First-principles data

According to PET-OMat-S (machine-learned potential), the TiSe (001) surface [Pnma, #62] (12.3 Å slab) has a surface energy of 0.86 J/m2.
At the PBE+D3(BJ) level, the SnGeSiN4 (010) surface [P21/m, #11] (6.3 Å slab) (remark: doubtful: it includes the strain energy of another functional's geometry) shows a surface energy of 1.98 J/m2.
According to r2SCAN, the epsilon-HfH2 (100) surface [I4/mmm, #139] (3.5 Å slab) (remark: doubtful: it includes the strain energy of another functional's geometry) has a surface energy of 1.78 J/m2.
At the PW91 level, the CsCl-type FeAl (110) surface (8.0 Å slab) (remark: doubtful: it includes the strain energy of another functional's geometry) shows a surface energy of 1.97 J/m2.
At the WC level, the hexagonal Na3Bi (0001) surface [P63/mmc, #194] (4.8 Å slab) (remark: doubtful: it includes the strain energy of another functional's geometry) shows a surface energy of 0.28 J/m2.
At the PBE level, the GeSiO4 (001) surface [P21/c, #14] (9.4 Å slab) (remark: doubtful: it includes the strain energy of another functional's geometry) shows a surface energy of 1.42 J/m2.
According to PBE, the ZnSiN2 (11-20) surface [R3m, #160] (7.6 Å slab) has a surface energy of 0.99 J/m2.
At the PET-OMat-S (machine-learned potential) level, the HfWC (11-20) surface [P3m1, #156] (4.6 Å slab) shows a surface energy of 2.73 J/m2.
At the PBE level, the pyrite-type MgTe2 (111) surface [Pa-3, #205] (8.2 Å slab) shows a surface energy of 0.52 J/m2.
At the SevenNet-l3i5 (machine-learned potential) level, the (010) surface of In2SbBi [P21/m] (4.8 Å film) shows a surface energy of 0.29 J/m2.
At the PBEsol level, the Mg4ZnO5 (100) surface [C2/m, #12] (8.6 Å slab) shows a surface energy of 3.09 J/m2.
According to PBEsol, the Ga2AlN3 (11-20) surface [P3m1, #156] (9.5 Å slab) has a surface energy of 2.09 J/m2.
According to PBE, the B20 AuBe (001) surface (7.0 Å slab) (remark: doubtful: it includes the strain energy of another functional's geometry) has a surface energy of 1.34 J/m2.
According to PBE, the (11-20) surface of Co2PBr [P-6m2] (8.1 Å film) has a surface energy of 0.49 J/m2.
At the PBE+D3 level, the GaAlNP (11-20) surface [P3m1, #156] (8.7 Å slab) (remark: doubtful: it includes the strain energy of another functional's geometry) shows a surface energy of 0.56 J/m2.
Measurements on Fe (δ, Im-3m) find a mean surface energy of 2.08 J/m² (solid at melting point). At the MEAM (force field) level, the alpha-Fe (001) surface (15.6 Å slab) shows a surface energy of 2.51 J/m2.
According to LDA, the (10-10) surface of Zr2TaC3 [P-3m1] (11.2 Å film) (remark: doubtful: it includes the strain energy of another functional's geometry) has a surface energy of 3.72 J/m2.
According to PBE, the trigonal IrTe2 (11-20) surface (9.8 Å slab) has a surface energy of 0.80 J/m2.
At the PW91 level, the RbAgHfTe3 (010) surface [P21/m, #11] (6.2 Å slab) (remark: doubtful: it includes the strain energy of another functional's geometry) shows a surface energy of 0.42 J/m2.
At the PBE level, the In4GaSb5 (010) surface [Cm, #8] (9.3 Å slab) shows a surface energy of 0.35 J/m2.
According to r2SCAN+SOC, the ZrPtGe2 (010) surface [Pmn21, #31] (18.6 Å slab) (remark: doubtful: it includes the strain energy of another functional's geometry) has a surface energy of 1.17 J/m2.
According to PET-MAD-S 1.6 (machine-learned potential), the S-MgCuAl2 (001) surface (3.6 Å slab) has a surface energy of 1.62 J/m2.
At the rSCAN level, the α-Sc (0001) surface (5.1 Å slab) (remark: doubtful: it includes the strain energy of another functional's geometry) shows a surface energy of 1.27 J/m2.
According to PET-OMat-S (machine-learned potential), the (101) surface of LaMn2Si2 [I4/mmm] (3.7 Å film) has a surface energy of 1.70 J/m2.